Computed values

When the recoil ejection of HfCl4 from the surface of m-HfO2(001), bare and reconstructed, then with O replaced by 2 Cl at 5.7 per nm² (HfCl4 incl. shared ligands, outward surface-normal kick, 1 Hf-O, 2 Cl-Hf surface bonds, Hf 1.98 Å below the top atom, 1.06 nm² cell, 0 K) is calculated with PBEsol on r2SCAN geometries (remark: not checked against measurements), the unrelaxed removal energy of neutral HfCl4 (all atoms fixed) is 3.91 eV.